Simulation summary

[r²SCAN] amorphous gallium zinc oxide with an atomic Ga:Zn ratio of 2:1, Zn atom (with a share of the trapped electrons; neighbours O at 1.96, 2.00 and 2.05 Å; nearest metal Ga at 2.49 Å; 1.58 Å from the defect) at an O vacancy (charge 0; the missing O was bonded to 2 Ga and 1 Zn; nearest metals Ga at 1.5 Å, Ga at 1.6 Å, Zn at 1.6 Å, Zn at 3.7 Å and Ga at 3.8 Å) (remark: not checked against measurements; a learned potential made the glass; with the core hole its sign may differ): Zn 1s BE shift (initial state only) vs. mean Zn BE of the defect-free film = 1.10 eV, Zn 1s binding energy shift in the initial-state approximation, relative to the same atom without the defect = 1.19 eV
[r²SCAN] a-In–Ga–Zn–O with cation ratio In:Ga:Zn = 1:2:1, Zn atom (bonded to 5 O; 3.98 Å from the defect) at interstitial H (charge -1; as H on metal; nearest metals Ga at 1.6 Å, Zn at 2.1 Å, In at 2.8 Å, Zn at 3.0 Å and Zn at 3.2 Å) (remark: not checked against measurements; a learned potential made the glass; usually not the lowest form at this charge; without the cell's charged background, about 0.2 eV higher per unit of positive charge; with the core hole its sign may differ): Zn 1s BE shift (initial state only) vs. mean Zn BE of the defect-free film = -0.11 eV, Zn 1s binding energy shift in the initial-state approximation, relative to the same atom without the defect = 0.01 eV